Compound; System; Functional; Remark; Shortest F-Al distance from the solute [Å]; Voronoi volume of the F solute [Å³]
fluorine interstitial solute in the (101)[010] symmetric tilt grain boundary of the θ-CuAl2 phase; most stable site, one solute atom per 0.92 nm²; DFT (r2SCAN); a lower structure of the clean boundary exists; 1.80; 14.5